Na2TiO3 in Cmc21 | DFT (r2SCAN) | computed energy band gap 4.64 eV
NiCuBe2 in Fm-3m | DFT-PBE | magnetization M 0.00 μB per atom
BaZn2As2 in P-3m1 | r2SCAN+rVV10 | magnetization M 0.00 μB per atom
W2Co5Al3 in I4/m | DFT (r2SCAN) | atomic volume 12.4 Å³/atom
CoHfCl6 in P-31c | r2SCAN+U+rVV10 | density 3.83 g/cc | signed distance to the hull of all other phases (positive above) -5 meV per atom
Rb2NaYCl6 in Fm-3m | hybrid DFT (HSE06) | computed lowest direct bandgap 6.50 eV
ZrNi2Zn in Fm-3m | DFT (r2SCAN) | bulk modulus 160 GPa
LaCo2 in R3m | DFT (r2SCAN) | magnetization M 0.00 μB per atom
CsBiO2 in C2/c | DFT (r2SCAN) | density 6.32 g/cc | cohesive energy 3.62 eV per atom
Gd2PdPt3Ge4 in P-4m2 | DFT (r2SCAN) | atomic volume 18.6 Å³/atom
B2 sodium fluoride | r2SCAN+D3 | density 3.28 g/cc; vs observed: NaF (Fm-3m): density = 2.79 g/cm³ (293 K)
LiFe6Ge4 in R-3m | DFT (r2SCAN) | density 7.27 g/cc | signed distance to the hull of all other phases (positive above) -1 meV per atom | cohesive energy 4.21 eV per atom | N(E_F) 0.34 per eV per atom; vs observed: LiFe6Ge4 (monoclinic, C2/m): density = 7.1 g/cm³ (directly measured, not X-ray density)